Crystal; System; Theory; Remark; Result
gaseous SiCl2(NH2)2; name: diaminodichlorosilane; ωB97M-V//ωB97X-D3(BJ); "not checked against measurements; the ion is at best metastable"; "EA (adiabatic) -0.21 eV; VDE of the anion 2.05 eV"
clean (001) surface of C54-TiSi₂; "reaction MoCl5 → MoCl4* + Cl* at a full inhibitor layer of pyridine (bound by pyridine → C5H4N* + H*; 3.8 per nm²), less one molecule per cell,, 1.57 nm² cell, gas at 10 Pa"; transition-state theory on rev-vdW-DF2//r2SCAN+rVV10; "not checked against measurements; the inhibitors move aside, over an unknown barrier; the slab has a lower form; with estimated vibrations"; "Arrhenius parameter Ea for the rate constant from the adsorbed state at 400 °C 0.21 eV; log10(k/s⁻¹) from the adsorbed state at 400 °C 11.7; log10 of the reaction probability per surface collision at 400 °C 0.0"
amorphous Si₃N₄ slab bearing 4.3 NH₂ and 4.3 NH per square nanometer of surface; "etch step (*N)SiF3 + HF(g) → *NH + SiF4(g) (HF breaking the last Si-N back bond, with a neighbouring group of the surface as the proton's relay; once the site has reacted with 2 HF; the site also has a dative bond to *NH2), at the Si that starts bonded to F at 1.61, F at 1.61, F at 1.63, N at 1.73 and N at 2.15 Å, whose 1.73 Å bond breaks, 1.16 nm² cell"; HSE06-D3(BJ)//r2SCAN+rVV10; "its edge-sharing tetrahedra may be unusually reactive; one patch of a glass that a learned potential made; one site of one small amorphous model; the surface is metastable, as it has a lower form"; "calculated electronic gap of the thin product slab (surface states included, no gas-phase products present) 4.46 eV; slab HOMO energy vs. vacuum after reaction, with any gas-phase product removed -5.29 eV; E_LUMO of the reacted slab (E_vac = 0, any gas product removed) -0.84 eV"
(001) silicon with HfO₂ over a nitrogen-containing SiO₂ interlayer; "Si dangling bond (backed by three Si) (charge +1; 0.8 Å into the Si from the Si/SiO2 interface at the channel's lower face; nearest its centre are Si at 0.0 Å, Si at 2.3 Å and Si at 2.3 Å) in a stack"; PBEsol on HSE06 geometries; "atoms' shifts narrowly missed their lab check; one small model of the interface"; "mean initial-state Si 2p core-electron binding energy shift (ΔCEBE) induced by the defect on 2 atoms lying 4.0 Å from its centre, the lower in value of 2 classes at that radius 0.14 eV; initial-state Si 2p BE shift due to the defect for the atom with the higher of 2 distinct values 4.0 Å from its center 0.21 eV"